Computed values

At the r2SCAN+rVV10 level, melt-quenched amorphous Ta₀.₄₂Te₀.₅₈O₂.₂₁ (remark: a learned potential made the glass) shows a mass density ρ_m of 6.26 g/cm^3.